DFT (r2SCAN) run on monoclinic Sr4PSbI2 (space group #10) (remark: doubtful) finished: hole mass (harmonic mean over directions) = 0.637 m_e